{"formula": "NaLiTeO₄", "sg": "P2/m", "xc": "r²SCAN+rVV10", "shear modulus [GPa]": 34, "Young's modulus [GPa]": 85.7}
{"formula": "W₄Co₂Ni₃Be₃", "sg": "Amm2", "xc": "r²SCAN", "shear modulus [GPa]": 141, "Young's modulus [GPa]": 359}
{"formula": "lead hexachloroplatinate", "sg": "R3̄", "xc": "r²SCAN+rVV10", "shear modulus [GPa]": 13, "Young's modulus [GPa]": 35}
{"formula": "CoIrGe₂", "sg": "P2₁/m", "xc": "r²SCAN", "shear modulus [GPa]": 74, "Young's modulus [GPa]": 193}
{"formula": "Ti2TaN3", "sg": "Immm", "xc": "r²SCAN", "shear modulus [GPa]": 184.4, "Young's modulus [GPa]": 462}
{"formula": "KBe₂AlF₈", "sg": "C2/m", "xc": "r²SCAN", "shear modulus [GPa]": 22, "Young's modulus [GPa]": 53}
{"formula": "BaNiC₂", "sg": "Amm2", "xc": "r²SCAN+rVV10", "shear modulus [GPa]": 60, "Young's modulus [GPa]": 150}
{"formula": "TlCdSbTe₃", "sg": "Cc", "xc": "r²SCAN+rVV10", "shear modulus [GPa]": 13, "Young's modulus [GPa]": 32}